Relaxed structures from a DFT study of the etch step (*Ge)(*Si)(*SiCl)GeCl + Cl2(g) → (*Ge)(*Si)GeCl2 + *SiCl2 (Cl2 breaking the Ge-Si dimer bond) on Si0.5Ge0.5(100)-(2×1), with one Cl on each dimer atom

They can include metastable forms, forms that only their symmetry keeps from distorting, and reference structures, such as a clean host or a free molecule. Many lattices were held, and may come from another functional. Learned potentials proposed many of the starting structures, and made any amorphous part.

A slab (10 Cl, 28 Ge, 16 H and 28 Si atoms), relaxed in r2SCAN+rVV10 with the first 32 atoms held:
82
Lattice="11.0667 0 0 0 11.0667 0 0 0 27.5" pbc="T T F"
H 3.596 0.844 6.008
H 9.13 0.837 6.005
H 4.705 1.918 6.013
H 10.255 1.961 6.027
H 0.814 3.578 6.035
H 6.37 3.603 6.013
H 1.926 4.693 6.019
H 7.489 4.716 6.039
H 9.122 6.337 6.039
H 3.593 6.367 6
H 4.722 7.495 6.027
H 10.248 7.492 6.04
H 0.82 9.111 6.042
H 6.348 9.117 6.04
H 1.931 10.231 6.012
H 7.464 10.232 6.009
Ge 2.767 0 6.954
Ge 8.3 0 6.954
Si 0 2.767 6.954
Ge 5.533 2.767 6.954
Ge 2.767 5.533 6.954
Si 8.3 5.533 6.954
Si 0 8.3 6.954
Si 5.533 8.3 6.954
Si 1.383 1.383 8.337
Ge 6.917 1.383 8.337
Si 4.15 4.15 8.337
Ge 9.683 4.15 8.337
Si 1.383 6.917 8.337
Si 6.917 6.917 8.337
Ge 4.15 9.683 8.337
Ge 9.683 9.683 8.337
Si 2.722 2.807 9.667
Si 0.05 5.513 9.7
Ge 5.537 5.534 9.722
Ge 2.753 8.281 9.741
Si 8.257 8.299 9.683
Si 5.546 11.048 9.712
Ge 0.002 0.044 9.761
Ge 8.332 2.743 9.785
Ge 4.109 1.382 10.989
Ge 9.66 6.895 10.991
Si 1.364 4.123 11.123
Si 6.939 4.166 11.068
Si 1.399 9.702 11.068
Si 9.716 1.4 11.223
Ge 4.16 6.92 11.219
Ge 6.904 9.664 11.161
Ge 5.534 2.775 12.371
Si 8.279 5.54 12.385
Ge 11.051 8.321 12.375
Si 2.768 11.052 12.384
Si 0.035 2.763 12.571
Ge 2.721 5.488 12.602
Si 5.536 8.307 12.641
Ge 8.336 11.06 12.621
Si 1.429 1.288 13.831
Ge 6.829 1.417 13.933
Ge 4.215 4.095 13.944
Ge 9.653 4.223 13.876
Si 6.966 6.845 13.855
Ge 1.291 6.963 13.933
Si 9.768 9.626 13.906
Si 4.098 9.763 13.857
Si 5.02 0.431 15.138
Ge 3.27 2.169 15.119
Ge 7.752 3.328 15.146
Si 6.032 5.101 15.135
Ge 8.81 7.777 15.104
Ge 2.245 8.878 15.113
Si 0.472 10.605 15.089
Si 10.547 6.032 15.167
Cl 11.017 0.083 16.989
Cl 5.537 5.649 17.042
Cl 5.535 10.968 17.041
Cl 2.703 2.723 17.149
Cl 11.014 5.531 17.091
Cl 8.255 8.313 17.13
Cl 8.254 2.837 17.196
Cl 2.751 8.396 17.158
Cl 2.74 0.443 19.278
Cl 2.719 9.981 20.562

A slab (10 Cl, 28 Ge, 16 H and 28 Si atoms), relaxed in r2SCAN+rVV10 with the first 32 atoms held:
82
Lattice="11.0667 0 0 0 11.0667 0 0 0 27.5" pbc="T T F"
H 3.596 0.844 6.008
H 9.13 0.837 6.005
H 4.705 1.918 6.013
H 10.255 1.961 6.027
H 0.814 3.578 6.035
H 6.37 3.603 6.013
H 1.926 4.693 6.019
H 7.489 4.716 6.039
H 9.122 6.337 6.039
H 3.593 6.367 6
H 4.722 7.495 6.027
H 10.248 7.492 6.04
H 0.82 9.111 6.042
H 6.348 9.117 6.04
H 1.931 10.231 6.012
H 7.464 10.232 6.009
Ge 2.767 0 6.954
Ge 8.3 0 6.954
Si 0 2.767 6.954
Ge 5.533 2.767 6.954
Ge 2.767 5.533 6.954
Si 8.3 5.533 6.954
Si 0 8.3 6.954
Si 5.533 8.3 6.954
Si 1.383 1.383 8.337
Ge 6.917 1.383 8.337
Si 4.15 4.15 8.337
Ge 9.683 4.15 8.337
Si 1.383 6.917 8.337
Si 6.917 6.917 8.337
Ge 4.15 9.683 8.337
Ge 9.683 9.683 8.337
Si 2.723 2.806 9.666
Si 0.05 5.515 9.699
Ge 5.535 5.533 9.722
Ge 2.753 8.282 9.742
Si 8.256 8.299 9.683
Si 5.546 11.048 9.713
Ge 0.003 0.043 9.761
Ge 8.332 2.743 9.787
Ge 4.108 1.38 10.989
Ge 9.661 6.898 10.991
Si 1.365 4.124 11.12
Si 6.934 4.164 11.069
Si 1.4 9.703 11.07
Si 9.717 1.399 11.224
Ge 4.161 6.921 11.219
Ge 6.903 9.663 11.161
Ge 5.532 2.77 12.375
Si 8.277 5.541 12.378
Ge 11.052 8.322 12.38
Si 2.771 11.051 12.386
Si 0.04 2.762 12.566
Ge 2.724 5.489 12.6
Si 5.538 8.305 12.645
Ge 8.338 11.056 12.623
Si 1.437 1.294 13.827
Ge 6.833 1.412 13.937
Ge 4.215 4.097 13.947
Ge 9.656 4.227 13.861
Si 6.972 6.844 13.856
Ge 1.299 6.968 13.935
Si 9.774 9.63 13.916
Si 4.103 9.765 13.862
Si 5.015 0.439 15.144
Ge 3.269 2.175 15.129
Ge 7.763 3.326 15.138
Si 6.038 5.097 15.133
Ge 8.82 7.771 15.105
Ge 2.248 8.884 15.121
Si 0.48 10.618 15.091
Si 10.559 6.02 15.164
Cl 11.034 0.132 16.981
Cl 5.548 5.635 17.044
Cl 11.042 5.461 17.065
Cl 8.202 8.323 17.122
Cl 5.495 10.99 17.062
Cl 2.721 2.668 17.168
Cl 8.268 2.84 17.188
Cl 2.746 8.401 17.165
Cl 10.538 8.347 19.173
Cl 1.035 8.309 20.415

A slab (10 Cl, 28 Ge, 16 H and 28 Si atoms), relaxed in r2SCAN+rVV10 with the first 32 atoms held:
82
Lattice="11.0667 0 0 0 11.0667 0 0 0 27.5" pbc="T T F"
H 3.596 0.844 6.008
H 9.13 0.837 6.005
H 4.705 1.918 6.013
H 10.255 1.961 6.027
H 0.814 3.578 6.035
H 6.37 3.603 6.013
H 1.926 4.693 6.019
H 7.489 4.716 6.039
H 9.122 6.337 6.039
H 3.593 6.367 6
H 4.722 7.495 6.027
H 10.248 7.492 6.04
H 0.82 9.111 6.042
H 6.348 9.117 6.04
H 1.931 10.231 6.012
H 7.464 10.232 6.009
Ge 2.767 0 6.954
Ge 8.3 0 6.954
Si 0 2.767 6.954
Ge 5.533 2.767 6.954
Ge 2.767 5.533 6.954
Si 8.3 5.533 6.954
Si 0 8.3 6.954
Si 5.533 8.3 6.954
Si 1.383 1.383 8.337
Ge 6.917 1.383 8.337
Si 4.15 4.15 8.337
Ge 9.683 4.15 8.337
Si 1.383 6.917 8.337
Si 6.917 6.917 8.337
Ge 4.15 9.683 8.337
Ge 9.683 9.683 8.337
Si 2.722 2.802 9.693
Si 0.058 5.503 9.721
Ge 5.534 5.533 9.718
Ge 2.747 8.277 9.738
Si 8.283 8.282 9.66
Si 5.518 11.065 9.699
Ge 0.013 0.05 9.762
Ge 8.335 2.746 9.783
Ge 4.099 1.374 11.043
Ge 9.672 6.897 11.015
Si 6.935 4.166 11.061
Si 1.411 9.706 11.072
Ge 6.906 9.661 11.055
Si 9.74 1.421 11.217
Si 1.366 4.112 11.176
Ge 4.137 6.904 11.21
Ge 5.492 2.841 12.39
Si 8.307 5.498 12.383
Ge 11.01 8.407 12.393
Si 2.805 10.966 12.45
Ge 8.254 0.04 12.493
Si 5.618 8.265 12.521
Si 0.081 2.7 12.65
Ge 2.683 5.536 12.668
Si 6.937 6.783 13.796
Si 4.329 9.723 13.806
Si 9.567 9.67 13.819
Si 1.462 1.133 13.935
Ge 6.849 1.476 13.87
Ge 9.701 4.231 13.918
Ge 4.156 4.104 14.025
Ge 1.223 7.091 13.973
Si 5.14 0.442 15.132
Ge 7.76 3.348 15.139
Si 6.043 5.075 15.146
Ge 8.688 7.79 15.052
Ge 3.305 2.102 15.175
Si 10.49 6.114 15.201
Ge 2.848 8.495 15.214
Si 10.965 10.885 15.215
Cl 10.229 1.381 16.294
Cl 3.376 6.888 16.542
Cl 11.055 9.392 16.67
Cl 2.851 10.136 16.717
Cl 5.945 0.059 16.97
Cl 7.943 8.296 17.024
Cl 5.965 5.487 17.144
Cl 10.885 5.634 17.147
Cl 2.807 2.616 17.222
Cl 7.951 3.025 17.286

A slab (10 Cl, 28 Ge, 16 H and 28 Si atoms), relaxed in r2SCAN+rVV10 with the first 32 atoms held:
82
Lattice="11.0667 0 0 0 11.0667 0 0 0 27.5" pbc="T T F"
H 3.596 0.844 6.008
H 9.13 0.837 6.005
H 4.705 1.918 6.013
H 10.255 1.961 6.027
H 0.814 3.578 6.035
H 6.37 3.603 6.013
H 1.926 4.693 6.019
H 7.489 4.716 6.039
H 9.122 6.337 6.039
H 3.593 6.367 6
H 4.722 7.495 6.027
H 10.248 7.492 6.04
H 0.82 9.111 6.042
H 6.348 9.117 6.04
H 1.931 10.231 6.012
H 7.464 10.232 6.009
Ge 2.767 0 6.954
Ge 8.3 0 6.954
Si 0 2.767 6.954
Ge 5.533 2.767 6.954
Ge 2.767 5.533 6.954
Si 8.3 5.533 6.954
Si 0 8.3 6.954
Si 5.533 8.3 6.954
Si 1.383 1.383 8.337
Ge 6.917 1.383 8.337
Si 4.15 4.15 8.337
Ge 9.683 4.15 8.337
Si 1.383 6.917 8.337
Si 6.917 6.917 8.337
Ge 4.15 9.683 8.337
Ge 9.683 9.683 8.337
Si 2.722 2.807 9.667
Si 0.05 5.515 9.699
Ge 5.535 5.535 9.722
Ge 2.753 8.282 9.741
Si 8.255 8.301 9.683
Si 5.547 11.048 9.712
Ge 0.003 0.044 9.761
Ge 8.331 2.744 9.785
Ge 4.11 1.381 10.989
Ge 9.661 6.901 10.991
Si 1.364 4.126 11.121
Si 6.936 4.166 11.067
Si 1.4 9.703 11.07
Si 9.715 1.4 11.223
Ge 4.16 6.922 11.22
Ge 6.902 9.665 11.165
Ge 5.534 2.775 12.372
Si 8.277 5.543 12.378
Ge 11.049 8.326 12.381
Si 2.77 11.053 12.383
Si 0.036 2.765 12.565
Ge 2.722 5.492 12.6
Si 5.534 8.309 12.645
Ge 8.336 11.062 12.625
Si 1.435 1.297 13.822
Ge 6.83 1.419 13.938
Ge 4.215 4.099 13.942
Ge 9.653 4.228 13.864
Si 6.969 6.847 13.854
Ge 1.296 6.971 13.937
Si 9.77 9.635 13.918
Si 4.099 9.769 13.862
Si 5.011 0.445 15.14
Ge 3.265 2.183 15.122
Ge 7.756 3.333 15.142
Si 6.032 5.103 15.132
Ge 8.818 7.77 15.102
Ge 2.243 8.889 15.122
Si 0.477 10.625 15.089
Si 10.557 6.023 15.163
Cl 11.041 0.153 16.979
Cl 5.54 5.643 17.041
Cl 11.03 5.484 17.072
Cl 8.215 8.295 17.131
Cl 5.499 10.999 17.057
Cl 2.712 2.69 17.155
Cl 8.256 2.86 17.196
Cl 2.742 8.412 17.17
Cl 10.533 8.447 19.192
Cl 0.98 8.727 20.463

A slab (10 Cl, 28 Ge, 16 H and 28 Si atoms), relaxed in r2SCAN+rVV10 with the first 32 atoms held:
82
Lattice="11.0667 0 0 0 11.0667 0 0 0 27.5" pbc="T T F"
H 3.596 0.844 6.008
H 9.13 0.837 6.005
H 4.705 1.918 6.013
H 10.255 1.961 6.027
H 0.814 3.578 6.035
H 6.37 3.603 6.013
H 1.926 4.693 6.019
H 7.489 4.716 6.039
H 9.122 6.337 6.039
H 3.593 6.367 6
H 4.722 7.495 6.027
H 10.248 7.492 6.04
H 0.82 9.111 6.042
H 6.348 9.117 6.04
H 1.931 10.231 6.012
H 7.464 10.232 6.009
Ge 2.767 0 6.954
Ge 8.3 0 6.954
Si 0 2.767 6.954
Ge 5.533 2.767 6.954
Ge 2.767 5.533 6.954
Si 8.3 5.533 6.954
Si 0 8.3 6.954
Si 5.533 8.3 6.954
Si 1.383 1.383 8.337
Ge 6.917 1.383 8.337
Si 4.15 4.15 8.337
Ge 9.683 4.15 8.337
Si 1.383 6.917 8.337
Si 6.917 6.917 8.337
Ge 4.15 9.683 8.337
Ge 9.683 9.683 8.337
Si 2.722 2.807 9.666
Si 0.051 5.513 9.7
Ge 5.536 5.533 9.721
Ge 2.753 8.281 9.741
Si 8.257 8.299 9.681
Si 5.546 11.048 9.713
Ge 0.002 0.044 9.761
Ge 8.332 2.743 9.784
Ge 4.108 1.383 10.988
Ge 9.66 6.897 10.991
Si 1.363 4.12 11.122
Si 6.937 4.163 11.067
Si 1.4 9.702 11.068
Si 9.716 1.401 11.224
Ge 4.158 6.919 11.217
Ge 6.906 9.663 11.161
Ge 5.533 2.773 12.373
Si 8.279 5.537 12.379
Ge 11.051 8.322 12.378
Si 2.767 11.055 12.383
Si 0.037 2.76 12.573
Ge 2.723 5.483 12.598
Si 5.537 8.305 12.634
Ge 8.34 11.059 12.623
Si 1.43 1.287 13.836
Si 6.964 6.84 13.845
Si 4.107 9.768 13.847
Ge 6.83 1.412 13.934
Ge 4.214 4.094 13.945
Ge 9.655 4.226 13.873
Ge 1.295 6.96 13.932
Si 9.774 9.629 13.913
Si 5.013 0.438 15.139
Ge 3.266 2.174 15.123
Ge 7.755 3.325 15.138
Si 6.033 5.097 15.132
Ge 8.797 7.781 15.095
Ge 2.264 8.872 15.098
Si 0.488 10.595 15.098
Si 10.541 6.039 15.165
Cl 0 0.037 17.018
Cl 5.554 5.622 17.048
Cl 10.998 5.521 17.096
Cl 8.174 8.327 17.097
Cl 2.832 8.384 17.125
Cl 5.499 11.003 17.058
Cl 2.706 2.676 17.157
Cl 8.255 2.848 17.19
Cl 11.046 7.943 19.315
Cl 0.064 9.542 20.498

A slab (10 Cl, 28 Ge, 16 H and 28 Si atoms), relaxed in r2SCAN+rVV10 with the first 32 atoms held:
82
Lattice="11.0667 0 0 0 11.0667 0 0 0 27.5" pbc="T T F"
H 3.596 0.844 6.008
H 9.13 0.837 6.005
H 4.705 1.918 6.013
H 10.255 1.961 6.027
H 0.814 3.578 6.035
H 6.37 3.603 6.013
H 1.926 4.693 6.019
H 7.489 4.716 6.039
H 9.122 6.337 6.039
H 3.593 6.367 6
H 4.722 7.495 6.027
H 10.248 7.492 6.04
H 0.82 9.111 6.042
H 6.348 9.117 6.04
H 1.931 10.231 6.012
H 7.464 10.232 6.009
Ge 2.767 0 6.954
Ge 8.3 0 6.954
Si 0 2.767 6.954
Ge 5.533 2.767 6.954
Ge 2.767 5.533 6.954
Si 8.3 5.533 6.954
Si 0 8.3 6.954
Si 5.533 8.3 6.954
Si 1.383 1.383 8.337
Ge 6.917 1.383 8.337
Si 4.15 4.15 8.337
Ge 9.683 4.15 8.337
Si 1.383 6.917 8.337
Si 6.917 6.917 8.337
Ge 4.15 9.683 8.337
Ge 9.683 9.683 8.337
Si 2.722 2.806 9.667
Si 0.05 5.515 9.699
Ge 5.534 5.535 9.722
Ge 2.752 8.282 9.741
Si 8.255 8.3 9.682
Si 5.547 11.047 9.713
Ge 0.002 0.044 9.761
Ge 8.331 2.744 9.785
Ge 4.11 1.38 10.988
Ge 9.66 6.899 10.99
Si 1.363 4.123 11.12
Si 6.934 4.165 11.067
Si 1.399 9.702 11.069
Si 9.714 1.399 11.223
Ge 4.158 6.921 11.22
Ge 6.902 9.662 11.163
Ge 5.532 2.773 12.373
Si 8.276 5.541 12.378
Ge 11.049 8.323 12.379
Si 2.769 11.051 12.384
Si 0.034 2.763 12.565
Ge 2.721 5.487 12.599
Si 5.533 8.306 12.644
Ge 8.334 11.059 12.624
Si 1.432 1.293 13.823
Ge 6.827 1.414 13.937
Ge 4.214 4.097 13.943
Ge 9.651 4.226 13.864
Si 6.969 6.844 13.854
Ge 1.294 6.965 13.934
Si 9.77 9.631 13.914
Si 4.098 9.765 13.862
Si 5.008 0.442 15.141
Ge 3.262 2.18 15.122
Ge 7.755 3.328 15.142
Si 6.033 5.1 15.132
Ge 8.818 7.77 15.101
Ge 2.242 8.881 15.118
Si 0.478 10.617 15.088
Si 10.556 6.019 15.164
Cl 11.035 0.13 16.981
Cl 5.539 5.641 17.041
Cl 11.029 5.462 17.068
Cl 8.202 8.315 17.122
Cl 5.489 11.003 17.061
Cl 2.711 2.677 17.157
Cl 8.253 2.845 17.194
Cl 2.734 8.394 17.165
Cl 10.519 8.341 19.19
Cl 0.988 8.313 20.467

A slab (10 Cl, 28 Ge, 16 H and 28 Si atoms), relaxed in r2SCAN+rVV10 with the first 32 atoms held:
82
Lattice="11.0667 0 0 0 11.0667 0 0 0 27.5" pbc="T T F"
H 3.596 0.844 6.008
H 9.13 0.837 6.005
H 4.705 1.918 6.013
H 10.255 1.961 6.027
H 0.814 3.578 6.035
H 6.37 3.603 6.013
H 1.926 4.693 6.019
H 7.489 4.716 6.039
H 9.122 6.337 6.039
H 3.593 6.367 6
H 4.722 7.495 6.027
H 10.248 7.492 6.04
H 0.82 9.111 6.042
H 6.348 9.117 6.04
H 1.931 10.231 6.012
H 7.464 10.232 6.009
Ge 2.767 0 6.954
Ge 8.3 0 6.954
Si 0 2.767 6.954
Ge 5.533 2.767 6.954
Ge 2.767 5.533 6.954
Si 8.3 5.533 6.954
Si 0 8.3 6.954
Si 5.533 8.3 6.954
Si 1.383 1.383 8.337
Ge 6.917 1.383 8.337
Si 4.15 4.15 8.337
Ge 9.683 4.15 8.337
Si 1.383 6.917 8.337
Si 6.917 6.917 8.337
Ge 4.15 9.683 8.337
Ge 9.683 9.683 8.337
Si 2.722 2.803 9.692
Si 0.058 5.503 9.72
Ge 5.532 5.536 9.718
Ge 2.745 8.278 9.738
Si 8.284 8.282 9.661
Si 5.517 11.065 9.699
Ge 0.012 0.05 9.762
Ge 8.332 2.748 9.782
Ge 4.097 1.376 11.04
Ge 9.673 6.897 11.016
Si 6.934 4.168 11.06
Si 1.409 9.707 11.073
Ge 6.905 9.661 11.055
Si 9.739 1.422 11.216
Si 1.367 4.112 11.176
Ge 4.137 6.908 11.211
Ge 5.492 2.842 12.385
Si 8.306 5.498 12.383
Ge 11.009 8.406 12.395
Si 2.803 10.971 12.447
Ge 8.253 0.04 12.493
Si 5.616 8.268 12.525
Si 0.081 2.7 12.648
Ge 2.683 5.539 12.665
Si 6.933 6.781 13.797
Si 4.328 9.735 13.802
Si 9.562 9.666 13.82
Si 1.459 1.133 13.937
Ge 6.85 1.48 13.866
Ge 9.703 4.232 13.916
Ge 4.154 4.104 14.019
Ge 1.226 7.095 13.975
Si 5.139 0.452 15.129
Ge 7.763 3.349 15.137
Si 6.04 5.069 15.143
Ge 8.684 7.786 15.054
Ge 3.301 2.107 15.174
Si 10.491 6.114 15.201
Ge 2.846 8.514 15.212
Si 10.96 10.878 15.218
Cl 10.225 1.372 16.3
Cl 3.414 6.93 16.546
Cl 11.046 9.383 16.674
Cl 2.834 10.17 16.702
Cl 5.943 0.058 16.965
Cl 7.922 8.283 17.022
Cl 5.947 5.453 17.146
Cl 10.894 5.633 17.144
Cl 2.801 2.635 17.218
Cl 7.963 3.023 17.282

A slab (10 Cl, 28 Ge, 16 H and 28 Si atoms), relaxed in r2SCAN+rVV10 with the first 32 atoms held:
82
Lattice="11.0667 0 0 0 11.0667 0 0 0 27.5" pbc="T T F"
H 3.596 0.844 6.008
H 9.13 0.837 6.005
H 4.705 1.918 6.013
H 10.255 1.961 6.027
H 0.814 3.578 6.035
H 6.37 3.603 6.013
H 1.926 4.693 6.019
H 7.489 4.716 6.039
H 9.122 6.337 6.039
H 3.593 6.367 6
H 4.722 7.495 6.027
H 10.248 7.492 6.04
H 0.82 9.111 6.042
H 6.348 9.117 6.04
H 1.931 10.231 6.012
H 7.464 10.232 6.009
Ge 2.767 0 6.954
Ge 8.3 0 6.954
Si 0 2.767 6.954
Ge 5.533 2.767 6.954
Ge 2.767 5.533 6.954
Si 8.3 5.533 6.954
Si 0 8.3 6.954
Si 5.533 8.3 6.954
Si 1.383 1.383 8.337
Ge 6.917 1.383 8.337
Si 4.15 4.15 8.337
Ge 9.683 4.15 8.337
Si 1.383 6.917 8.337
Si 6.917 6.917 8.337
Ge 4.15 9.683 8.337
Ge 9.683 9.683 8.337
Si 2.73 2.78 9.694
Si 0.056 5.516 9.692
Ge 5.529 5.538 9.722
Ge 2.755 8.276 9.734
Si 8.272 8.29 9.676
Si 5.525 11.061 9.704
Ge 0.005 0.052 9.765
Ge 8.322 2.754 9.779
Ge 9.685 6.898 11.002
Ge 4.096 1.335 11.066
Si 1.368 4.137 11.112
Si 6.926 4.167 11.069
Si 1.418 9.704 11.06
Ge 6.897 9.677 11.095
Si 9.713 1.424 11.213
Ge 4.141 6.915 11.223
Ge 5.496 2.812 12.391
Si 8.302 5.525 12.369
Ge 11.06 8.376 12.38
Si 2.775 10.93 12.493
Ge 8.269 0.034 12.552
Si 0.043 2.787 12.557
Ge 2.684 5.503 12.631
Si 5.57 8.315 12.572
Si 1.439 1.299 13.798
Si 6.971 6.858 13.77
Si 9.67 9.659 13.808
Ge 6.791 1.431 13.918
Ge 9.633 4.211 13.907
Ge 4.188 4.126 14.006
Ge 1.193 6.985 13.975
Si 4.188 9.62 13.973
Ge 3.254 2.146 15.144
Si 6.069 5.16 15.097
Ge 8.747 7.837 15.059
Si 11.031 11.06 15.062
Si 5.028 0.423 15.176
Ge 7.689 3.352 15.152
Si 10.437 6.062 15.202
Ge 2.917 8.006 15.43
Cl 9.918 1.25 16.215
Cl 3.017 5.85 16.154
Cl 0.936 9.921 16.471
Cl 6.034 5.868 17.017
Cl 8.246 8.582 17.033
Cl 5.679 0.179 17.093
Cl 2.602 2.509 17.181
Cl 10.765 5.62 17.166
Cl 7.86 3.138 17.315
Cl 3.526 8.667 17.417
